Q: What does PBEsol give for In$_3$P$_2$Sb (space group I$\bar{4}$m2, no. 119) (pressurized to 1 GPa)?
A: The lowest optical phonon at the zone centre (negative if imaginary) is 37.88 cm⁻¹, the mean lattice thermal conductivity at 300 K is 11.49 W/(m K), the lattice thermal conductivity across the c axis at 300 K is 13.39 W/(m K) and the mean lattice thermal conductivity at 300 K with a single isotope of each element is 11.53 W/(m K).

Task: estimate the PBEsol result for 2H-Au.
Answer: elastic Debye temperature 164.8 K
As measured, Au (fcc, Fm-3m) has a Debye temperature of 170 K (298 K).

Task: estimate the r²SCAN-L result for PbGe5Si2 (space group P3m1) (remark: doubtful: it includes the strain energy of another functional's geometry).
Answer: formation energy 0.15 eV/atom

Q: What does r²SCAN+D3(BJ)-ATM give for K3AuSeS (space group R3c) (remark: doubtful: it includes the strain energy of another functional's geometry)?
A: The energy of mixing from K3AuSe2 and K3AuS2 in the R-3c structure is 1.885 meV/atom.

Q: What does r2SCAN give for Y$_2$LuAlO$_6$ (space group R$\bar{3}$, no. 148)?
A: The lattice constant a is 5.603 Å, the lattice constant c is 13.33 Å, the density is 6.538 g/cm³, the mean distance to the nearest neighbour is 2.011 Å, the shortest distance from Lu to its first shell of neighbours is 2.187 Å and the longest distance from Lu to its first shell of neighbours is 2.187 Å.

Task: estimate the vdW-DF3-opt1 result for SrNiSn$_3$ (space group Fmm2, no. 42).
Answer: density of states within about 0.4 eV of the Fermi level 0.378 states/eV per atom

Q: What does r2SCAN give for HfWSi (space group Fmmm, no. 69)?
A: The electron-phonon coupling constant λ is 0.585 and the electrons' mean free path at 300 K is 3.388 nm.

Q: What does PET-MAD-S 1.6+D3(BJ) (machine-learned potential) give for CaZn$_5$O$_6$ (space group P31m, no. 157)?
A: The volume is 12.4 Å³/atom.